Simulation summary

[DFT (PBEsol)] Rh3Co4Ni (space group Pm): lattice parameter a = 5.128 Å, cell parameter along the b axis = 2.582 Å, lattice parameter c = 7.095 Å, ρ_calc = 10.66 g/cm³, mean nearest-neighbour distance = 2.458 Å, ∠(a, c) of the conventional cell = 90.08 °
[DFT (PBEsol)] BaSc2FeO6 (space group #148): lattice parameter a = 5.695 Å, lattice parameter c = 13.90 Å, ρ_calc = 4.838 g/cm³, mean nearest-neighbour distance = 1.998 Å, smallest first-neighbour distance of oxygen = 1.885 Å, maximum first-shell bond length around oxygen = 2.191 Å
[DFT (r2SCAN)] NaYCo4O8 (space group F-43m): lattice parameter a = 8.365 Å, ρ_calc = 5.398 g/cm³, mean nearest-neighbour distance = 1.953 Å, smallest first-neighbour distance of yttrium = 2.100 Å, maximum first-shell bond length around yttrium = 2.100 Å
[DFT (r2SCAN)] Pd2Au3AgIn3 (space group P-62m), at 5 GPa: lattice parameter a = 7.831 Å, lattice parameter c = 2.966 Å, ρ_calc = 13.24 g/cm³, mean nearest-neighbour distance = 2.799 Å, smallest first-neighbour distance of silver = 2.766 Å, maximum first-shell bond length around silver = 2.966 Å